{"compound": "1T-PtS₂", "method": "M05-2X", "calculated lowest direct bandgap [eV]": 3.806}
{"compound": "In1 N6 Sc1 W2", "space_group": "#6", "system": "-3% biaxial strain in (100), no Poisson relaxation", "method": "HSE06", "calculated lowest direct bandgap [eV]": 2.556, "strain energy per atom [meV atom⁻¹]": 28.07, "mean in-plane normal stress in the tension-positive convention [GPa]": -11.25}
{"compound": "Br1 Ca1 H1 O1", "space_group": "#186", "system": "at the lattice parameters of SrHOBr", "method": "DD-PBE0", "calculated lowest direct bandgap [eV]": 6.840}
{"compound": "Cs1 Na2 P1", "space_group": "#160", "method": "revTPSS", "remark": "doubtful: the gap is so narrow that the bands may be crossed or inverted", "calculated lowest direct bandgap [eV]": 0.200}
{"compound": "SrCaBr4", "space_group": "Cmmm", "method": "evGW@r2SCAN", "calculated lowest direct bandgap [eV]": 8.117}
{"compound": "ZrSiO4", "space_group": "I-4m2", "method": "DD-r2SCANH", "calculated lowest direct bandgap [eV]": 8.924}
{"compound": "Cu2 S4 Si1 Zn1", "space_group": "#31", "system": "(001) plane strained biaxially by -0.75%", "method": "DD-RSH-CAM", "calculated lowest direct bandgap [eV]": 3.351, "experiment": "unstrained Cu2 S4 Si1 Zn1 (wurtz-stannite, Pmn21): smallest direct gap 3.48 eV (single crystal, E parallel to c, extrapolated to 0 K, piezoreflectance)"}
{"compound": "Cd3 Se3 Te1 Zn1", "space_group": "#8", "system": "under uniaxial strain of +0.75% in the [100] direction", "method": "HSE06", "calculated lowest direct bandgap [eV]": 1.302, "strain energy per atom [meV atom⁻¹]": 0.256, "uniaxial normal stress (compression negative) [GPa]": 0.378}
{"compound": "GaAl2P3", "space_group": "Imm2", "system": "+1% uniaxial strain along [100]", "method": "B3LYP", "calculated lowest direct bandgap [eV]": 3.309}
{"compound": "Hf1 O4 Zr1", "space_group": "#115", "system": "[001], [110] shear strain component = +1.5%", "method": "LDA", "calculated lowest direct bandgap [eV]": 4.275}
{"compound": "LiCd2GaS4", "space_group": "I-42m", "system": "+1.5% biaxial strain in the (001) plane", "method": "HSE06", "calculated lowest direct bandgap [eV]": 3.067, "strain energy per atom [meV atom⁻¹]": 1.518, "mean in-plane normal stress in the tension-positive convention [GPa]": 0.702}
{"compound": "Y3TaSe7", "space_group": "Cmcm", "method": "PBEsol", "calculated lowest direct bandgap [eV]": 0.376}